A vacancy of Hf next to interstitial H in HfO2 (Pca21) (charge -1, C1 symmetry, local vibrational mode: the highest of 3, mainly a stretch of O-H) was studied in DFT (r2SCAN) (remark: the neighbours' giving way would lower it by roughly 2%), where its anharmonic fundamental wavenumber without mode coupling equals 3310 cm^-1, its first overtone ν_02 (anharmonic) equals 6404 cm^-1, its ν_anh(0→1) with D replacing H equals 2450 cm^-1, its ν(H)/ν(D) (anharmonic) equals 1.351 and its (ν_anh − ν_harm)/ν_harm equals -5.7 %.